Simulation summary

Cu by PBE => N(E_F) 0.308 states/eV per atom, avg. Fermi velocity v_F 10.81 10⁵ m/s
Si2TaV (R-3m) by r²SCAN => N(E_F) 0.709 states/eV per atom, avg. Fermi velocity v_F 4.688 10⁵ m/s
HfS2Se2Sn (P2/m) by LDA => N(E_F) 0.186 states/eV per atom
CGeSiZr (R3m) by PW91 => N(E_F) 0.305 states/eV per atom, avg. Fermi velocity v_F 4.995 10⁵ m/s
BCo (Cmcm), -1.2% uniaxial strain along [100] by LDA => N(E_F) 0.311 states/eV per atom, avg. Fermi velocity v_F 3.509 10⁵ m/s, strain energy 0.929 meV per atom, uniaxial stress (tension positive) -3.191 GPa
Hg3Sn (C2/m) by PBEsol (remark: doubtful) => N(E_F) 0.295 states/eV per atom
O4TiW (Cmmm) by LDA => N(E_F) 0.558 states/eV per atom, shear modulus (VRH average) 114.8 GPa, polycrystalline Young's modulus (Hill) 302.4 GPa
FeIr3Sn4 (R3), +1.6% biaxial strain in the (0001) plane by PBEsol (remark: not the ground state) => N(E_F) 0.623 states/eV per atom, spin polarization around the Fermi energy -61.61 %, largest local spin magnetic moment μ_spin 1.727 μB, strain energy 2.315 meV per atom, mean in-plane stress σ_∥ (positive = tensile) 1.278 GPa
ScZr3 (Pm-3m), +3.38% shear strain between [110] and [001] by PBE => N(E_F) 1.593 states/eV per atom, strain energy 3.768 meV per atom, shearing stress 1.579 GPa
NbO6PbSr2 (P4/mmm) by PBEsol => N(E_F) 0.088 states/eV per atom
Co3Fe2Ni (Cm) by PBE => N(E_F) 0.969 states/eV per atom, spin polarization around the Fermi energy -69.42 %, largest local spin magnetic moment μ_spin 2.633 μB
NbTa (Cmmm) by PBE => N(E_F) 1.418 states/eV per atom, avg. Fermi velocity v_F 5.384 10⁵ m/s, shear modulus (VRH average) 49.38 GPa, polycrystalline Young's modulus (Hill) 135.8 GPa, VRH Poisson's ratio 0.375, aggregate compressional wave velocity V_P 4.454 km s⁻¹